DFT results

r2SCAN+U predicts that Co₅Sr₆O₁₅ in C2 has a magnetisation of 0.036 T.
r2SCAN+U gives K3CeAc2O6 in C2/m a magnetisation of 0.050 T.